DFT results

platinum ditelluride, isolated sheet / WC / calculated widest band gap in the vicinity of the Fermi level: 0.774 eV / calculated HOMO-LUMO gap: 0.774 eV
K2WO3S in P-1, P substituting for S, 1 in 4 / HSE / calculated widest band gap in the vicinity of the Fermi level: 2.093 eV / calculated HOMO-LUMO gap: 1.579 eV / total spin moment per cell: 1 Bohr magnetons / maximum local spin moment: 0.440 Bohr magnetons